{"formula": "ruthenium aluminide", "sg": "#221", "case": "unsupported 0.78-nm-thick nanosheet with (111) faces, made, 9 atomic layers, both faces Al-terminated, with 6.5 N atoms/nm² adsorbed in an ordered layer on the top face", "xc": "DFT-r2SCAN", "remark": "the adsorbed layer is unstable against desorbing as molecules", "adsorption height of N relative to the highest film atom [Å]": 0.33, "closest contact distance from adsorbed nitrogen to any ruthenium atom [Å]": 1.90, "closest contact distance from adsorbed nitrogen to any aluminum atom [Å]": 2.14}
{"formula": "copper", "sg": "#225", "case": "unsupported 3.1-nm-thick nanosheet with (111) faces, made, 15 atomic layers, with 9 N atoms/nm² adsorbed in an ordered layer on the top face", "xc": "DFT-r2SCAN", "remark": "the adsorbed layer is unstable against desorbing as molecules", "adsorption height of N relative to the highest film atom [Å]": 0.99, "closest contact distance from adsorbed nitrogen to any copper atom [Å]": 1.81}
{"formula": "copper dialuminide", "sg": "#140", "case": "unsupported 0.99-nm-thick nanosheet with (110) faces, made, 9 atomic layers, both faces Al-terminated and cut 1.35 Å above the next Al layer, with 4.9 N atoms/nm² adsorbed in an ordered layer on the top face", "xc": "DFT-r2SCAN", "adsorption height of N relative to the highest film atom [Å]": -0.050, "closest contact distance from adsorbed nitrogen to any aluminum atom [Å]": 1.81}
{"formula": "molybdenum disilicide", "sg": "#139", "case": "unsupported 1.13-nm-thick nanosheet with (110) faces, made, 5 atomic layers, with 5.6 N atoms/nm² adsorbed in an ordered layer on the top face", "xc": "DFT-r2SCAN", "adsorption height of N relative to the highest film atom [Å]": 0.93, "closest contact distance from adsorbed nitrogen to any silicon atom [Å]": 1.72}
{"formula": "CoAl", "sg": "Pm-3m", "case": "free-standing 1.2 nm thick (110) film, 6 atomic layers, with 8.9 N atoms/nm² adsorbed in an ordered layer on the top face", "xc": "DFT-PBEsol", "remark": "the adsorbed layer is unstable against desorbing as molecules", "adsorption height of N relative to the highest film atom [Å]": 0.90, "closest contact distance from adsorbed nitrogen to any cobalt atom [Å]": 1.78, "closest contact distance from adsorbed nitrogen to any aluminum atom [Å]": 1.89}
{"formula": "titanium mononitride", "sg": "#225", "case": "unsupported 0.64-nm-thick nanosheet with (100) faces, made, 3 atomic layers, with 5.6 N atoms/nm² adsorbed in an ordered layer on the top face", "xc": "DFT-r2SCAN", "remark": "the adsorbed layer is unstable against desorbing as molecules", "adsorption height of N relative to the highest film atom [Å]": 1.01, "shortest distance from adsorbed N to N [Å]": 1.40}
{"formula": "iridium", "sg": "#225", "case": "unsupported 1.09-nm-thick nanosheet with (110) faces, made, 8 atomic layers, with 9.5 N atoms/nm² adsorbed in an ordered layer on the top face", "xc": "DFT-r2SCAN", "remark": "the adsorbed layer is unstable against desorbing as molecules", "adsorption height of N relative to the highest film atom [Å]": 0.060, "closest contact distance from adsorbed nitrogen to any iridium atom [Å]": 1.93}
{"formula": "ruthenium metal", "sg": "#194", "case": "unsupported 1.07-nm-thick nanosheet with (0001) faces, made, 5 atomic layers, with 7.9 N atoms/nm² adsorbed in an ordered layer on the top face", "xc": "DFT-r2SCAN", "adsorption height of N relative to the highest film atom [Å]": 1.05, "closest contact distance from adsorbed nitrogen to any ruthenium atom [Å]": 1.89}
{"formula": "nickel monosilicide", "sg": "#62", "case": "unsupported 1.84-nm-thick nanosheet with (010) faces, made, 11 atomic layers, with 3.5 N atoms/nm² adsorbed in an ordered layer on the top face", "xc": "DFT-r2SCAN", "adsorption height of N relative to the highest film atom [Å]": 0.41, "closest contact distance from adsorbed nitrogen to any silicon atom [Å]": 1.73, "closest contact distance from adsorbed nitrogen to any nickel atom [Å]": 2.06}
{"formula": "RhAl", "sg": "Pm-3m", "case": "free-standing 0.63 nm thick (110) film, 3 atomic layers, with 8 N atoms/nm² adsorbed in an ordered layer on the top face", "xc": "DFT-r2SCAN", "remark": "magnetic here, unlike the bulk, perhaps spuriously; the adsorbed layer is unstable against desorbing as molecules", "adsorption height of N relative to the highest film atom [Å]": 0.77, "closest contact distance from adsorbed nitrogen to any aluminum atom [Å]": 1.81, "closest contact distance from adsorbed nitrogen to any rhodium atom [Å]": 1.99}
{"formula": "CoSi2", "sg": "Fm-3m", "case": "free-standing 0.61 nm thick (111) film, 6 atomic layers, both faces Si-terminated and cut 0.77 Å above the next Co layer, with 8.2 N atoms/nm² adsorbed in an ordered layer on the top face", "xc": "DFT-r2SCAN", "remark": "the adsorbed layer is unstable against desorbing as molecules", "adsorption height of N relative to the highest film atom [Å]": 0.50, "closest contact distance from adsorbed nitrogen to any silicon atom [Å]": 1.74, "closest contact distance from adsorbed nitrogen to any cobalt atom [Å]": 1.91}
{"formula": "scandium trialuminide", "sg": "#221", "case": "unsupported 0.61-nm-thick nanosheet with (100) faces, made, 3 atomic layers, both faces Al-terminated, with 6 N atoms/nm² adsorbed in an ordered layer on the top face", "xc": "DFT-r2SCAN", "adsorption height of N relative to the highest film atom [Å]": 0.30, "closest contact distance from adsorbed nitrogen to any aluminum atom [Å]": 2.07, "closest contact distance from adsorbed nitrogen to any scandium atom [Å]": 2.44}